Computed values

We ran r2SCAN on r2SCAN+rVV10 geometries on the 180° domain wall on the (10$\bar{1}$0) plane in wurtzite Ga$_{0.935}$Sc$_{0.065}$N (IDB* (zigzag) domain wall, one random supercell of 216 sites, no configurational averaging) (remark: not checked against measurements) and found that its domain wall formation energy per unit area is 291 mJ/m² and its mean E$_b$ for domain wall motion by one step, wall kept flat is 524 mJ/m².
We ran HSE06 on r2SCAN geometries on an O atom (bonded to 2 In and 2 Zn; 2.67 Å from the defect) at interstitial H (charge +1; as a hydroxyl; nearest metals Ga at 2.4 Å, Zn at 2.5 Å, Zn at 2.7 Å, Zn at 2.8 Å and Ga at 3.0 Å) in am-InGaZnO$_4$ (remark: such values missed their lab check; a learned potential made the glass) and found that its ¹⁷O C_Q is -3.04 MHz.
We ran r2SCAN with semicore states on an O atom (bonded to 4 Zn at 1.91 to 2.05 Å) in a-Ga-Zn-O (cation ratio Ga:Zn = 1:5) (pristine, quenched model 1) (remark: such values missed their lab check; a learned potential made the glass) and found that its ¹⁷O C_Q is 1.83 MHz.
We ran r²SCAN on interstitial Re in elemental silicon (Si) (spin magnetic moments of 0 and 1 μB in charge states +1 and 0, respectively) (remark: such values missed their lab check) and found that its ΔE$_{rel}$ at q = +1, initial geometry q = 0 is 0.02 eV, its S (q = +1, from the q = 0 geometry) is 0.71, its effective vibrational energy ħΩ of the charge +1 state along the +1/0 configuration coordinate is 29 meV, its ΔE$_{rel}$ at q = 0, initial geometry q = +1 is 0.02 eV, its S (q = 0, from the q = +1 geometry) is 0.69 and its effective vibrational energy ħΩ of the charge 0 state along the +1/0 configuration coordinate is 29 meV.
When a free pair of neutral scandium and silver atoms (lowest-energy state found, separate α and β spatial orbitals) is calculated with scalar-relativistic r2SCAN, the number of unpaired electrons (n$_α$ − n$_β$) at r = 0.25 Å is 0.00, the number of unpaired electrons (n$_α$ − n$_β$) at r = 0.3 Å is 0.00, the number of unpaired electrons (n$_α$ − n$_β$) at r = 0.35 Å is 0.00, the number of unpaired electrons (n$_α$ − n$_β$) at r = 0.4 Å is 0.00, the number of unpaired electrons (n$_α$ − n$_β$) at r = 0.45 Å is 0.00 and the number of unpaired electrons (n$_α$ − n$_β$) at r = 0.5 Å is 2.
When the gas-phase ion-pair formation e⁻ + AlCl2(NHtBu) → AlCl(NHtBu)⁺ (rearranged) + Cl⁻ + e⁻ is calculated with r2SCAN-D4//ωB97X-D3(BJ) (remark: not checked against measurements), the 0 K thermochemical threshold energy is 8.02 eV.
We ran r²SCAN on an additional O atom in a-TiN (most stable position in a single cell, titanium neighbors at 1.95, 1.99, 2.02 and 2.05 Å) (remark: a learned potential made the glass) and found that its Bader charge Q$_B$ of oxygen is -1.32 e, its approximate partial molar volume of oxygen (per atom) is 4.4 Å³ and its largest displacement of any host atom (here Ti) is 1.21 angstrom.
We ran LAK ΔSCF on r2SCAN geometries on a Ga atom (neighbours O at 1.86, 1.86 and 1.88 Å; H at 1.60 Å; nearest metal Ga at 3.02 Å; 1.6 Å from the defect) at an O vacancy holding two H (charge 0; as two H on metals; the missing O was bonded to 3 Ga; nearest metals Ga at 1.8 Å, Ga at 2.0 Å, Ga at 2.4 Å, Ga at 2.8 Å and Zn at 3.2 Å) in amorphous InGaZnO_x (In/Ga/Zn molar ratio 1/4/1) (remark: not checked against measurements; a learned potential made the glass) and found that its E$_B$(Ga 2p) − ⟨E$_B$(Ga 2p, defect-free film)⟩ is -0.02 eV.
When Sr(C5Me5)2 adsorbed on α-cristobalite SiO2(101) with 4.9 single silanols per nm² (coverage 0.61 per nm², reacted: split into SrC10H15 (on O) and C10H16 (with H from the surface, unbound), 5 Sr-C bonds opened) is calculated with ωB97M-V//r2SCAN+rVV10 (remark: the same calculation in r2SCAN+rVV10 missed its lab check; other products may be lower), the reactive adsorption energy relative to the gas-phase molecule (negative = exothermic) is -2.52 eV.
We ran RPBE ΔSCF on r2SCAN+rVV10 geometries on a Si atom (in C4H12N2Si; bonded to 2 N, and to 3 Rh of the surface) of reacted SiH2(NMe2)2 (split into C4H12N2Si (on Rh) and 2 × H (on Rh)) on bare Rh(111) (coverage 1.01 per nm²) (remark: not checked against measurements; other products may be lower) and found that its core-level Si 2p3/2 binding-energy shift (relative to Si bonded to 2 H and 2 N in gaseous SiH2(NMe2)2, after adding the adsorbate-free surface's work function) is -1.31 eV.
When an O atom (neighbours Zn at 2.02 Å (which has 4 O), In at 2.15 Å (5 O), In at 2.15 Å (6 O), In at 2.17 Å (5 O)) in amorphous InGaZnO_x (In/Ga/Zn molar ratio 1/1/2) (pristine, quenched model 2) is calculated with LAK ΔSCF on r2SCAN geometries (remark: not checked against measurements; a learned potential made the glass), the E$_B$(O 1s) − ⟨E$_B$(O 1s, defect-free film)⟩ is 0.18 eV.
We ran r2SCAN+rVV10 on the etch step PF3(g) → F (on 1 Si) + PF2 (on 1 N), with the surface's N-Si and N-Si parted (PF3 breaking its P-F bond) on bare β-Si3N4(10-10) (1.32 nm² cell) (remark: not checked against measurements; no saddle was found; the barrier from the intact adsorbed state is unknown) and found that its energy barrier measured from the path's initial state is 0.00 eV.
When wz-GaN:Ca,Si with 16.7% Ca and 16.7% Si as percentages of all cation sites (zero stress, single Ga$_{32}$Ca$_8$Si$_8$N$_{48}$ SQS, homogeneous polarization switching via the nonpolar h-BN-like phase) is calculated with PBEsol (remark: the same calculation in r2SCAN+rVV10 missed its lab check; real films switch at far lower fields), the ideal coercive field from the steepest point of the switching energy profile, forward is 41.8 MV/cm and the intrinsic coercive field from max. dE/dP along the path, backward switching is 44.2 MV/cm.
We ran HSE06//r2SCAN+rVV10 on the reaction HBr(g) → Br(surface) + 1/2 H2(g) on initially bare Si0.5Ge0.5(100), with buckled dimers (p(2×2)), after adsorbing 9.8 Br per nm² (1.23 nm^2 surface supercell) (remark: r2SCAN+rVV10 missed its lab check on metals; a rebuilt layer, which a real surface needn't reach; one random arrangement of the alloy) and found that its mean energy change of the reaction on going from zero to this coverage is -0.94 eV.
When the aqueous oxidation of the Si-Si bond of Si(SiH3)(NH2)(OH)-SiH3 (a cluster model of silicon with nitrogen) by HO2⁻ (3 further explicit waters, etchant at 1 mol/L, multistep oxidation) is calculated with LC-ωPBE-D3(BJ)/SMD//B3LYP-D4 (remark: this method missed its lab check), the overall free-energy barrier ΔG‡ (25 °C, largest climb from the reactants or any earlier minimum) is 44.4 kJ/mol and the log10 of the Eyring rate constant per bond (s⁻¹) at 25 °C and 1 M etchant is 5.0.
We ran ωB97X-D3(BJ) on gaseous Rh(CO)⁺ (triplet, cation of: carbonylrhodium) and found that its Rh–C separation is 1.983 angstrom.
When the reaction Si (adatom) + Al (top layer) → Si (top layer) + Al (adatom) (an adatom's exchange into the top layer) on bare AlN(10$\bar{1}$0) (periodic surface cell, 1.23 nm²) is calculated with HSE06-D3(BJ)//r2SCAN+rVV10 (remark: not checked against measurements), the energy change of the reaction is 0.12 eV.
When AlCl3 adsorbed on AlN(0001) with OH on 3/4 of the top Al atoms and H2O on the remaining 1/4 (molecular adsorption, coverage 1.00 nm⁻²) is calculated with r2SCAN+rVV10 (remark: not checked against measurements; the slab has an unscreened polarization field; counts from the monomer, though the vapour can be largely dimers; the surface is metastable, as it has a lower form; a bond of the surface opens), the adsorption energy, defined as E(adsorbate/surface) − E(surface) − E(free adsorbate) is -2.94 eV.
We ran ωB97M-V//ωB97X-D3(BJ) on the unimolecular decomposition SnF$_4$⁻ → F⁻ + SnF$_3$ in vacuum (remark: not checked against measurements) and found that its dissociation energy at 0 K is 3.65 eV.
When an additional F atom in a-Ta$_2$N (in one cell, at the highest saddle of the easiest endless path, with nearby atoms Ta 2.00, Ta 2.18, N 2.23, Ta 2.39, Ta 2.43 Å away) is calculated with r²SCAN (remark: a learned potential made the glass), the Bader charge Q$_B$ of fluorine is -0.83 e, the approximate partial molar volume of fluorine (per atom) is 11.2 Å³ and the largest displacement of any host atom (here Ta) is 0.59 angstrom.
When the ($\bar{2}$01) twin boundary in the monoclinic phase of ZrO$_2$ is calculated with r²SCAN, the largest cavity radius, center to nearest nucleus is 2.25 angstrom.
When the gas-phase reaction As(NMe2)3 → AsH(NMe2)2 + MeN=CH2 is calculated with transition-state theory on r2SCAN-D4//PBE0-D3(BJ) (remark: not checked against measurements), the base-10 logarithm of the high-pressure limiting rate constant (in s⁻¹) at 200 °C is -19.0, the base-10 logarithm of the high-pressure limiting rate constant (in s⁻¹) at 300 °C is -13.3 and the base-10 logarithm of the high-pressure limiting rate constant (in s⁻¹) at 400 °C is -9.2.
We ran r²SCAN on an O atom (bonded to 1 In and 2 Ga; 2.73 Å from the defect) at an O vacancy holding two H (charge +2; as one H on metal and a hydroxyl; the missing O was bonded to 1 In and 2 Ga; nearest metals Ga at 1.8 Å, Ga at 1.9 Å, In at 2.4 Å, Ga at 3.4 Å and In at 3.8 Å) in amorphous In-Ga oxide (In:Ga = 1:1) (remark: such values missed their lab check; a learned potential made the glass) and found that its ¹⁷O C_Q is 4.18 MHz and its asymmetry η$_Q$ of the quadrupole coupling tensor is 0.56.
When the O atom (of those within 4 Å) whose 1s level changes most at an O vacancy (charge 0) in amorphous InGaZnO_x (In/Ga/Zn molar ratio 1/3/2) is calculated with HSE06 ΔSCF on r2SCAN geometries (remark: not checked against measurements; a learned potential made the glass), the O 1s core-level shift (CLS) from the mean O 1s binding energy of the defect-free film, averaged over the 3 sites with 1 In and 2 Ga nearest neighbours is 0.40 eV and the O 1s ⟨ΔE$_b$⟩ over the 3 sites with bonds to 1 In, 2 Ga and 1 Zn (zero at the mean O binding energy of the film without defects) is 0.51 eV.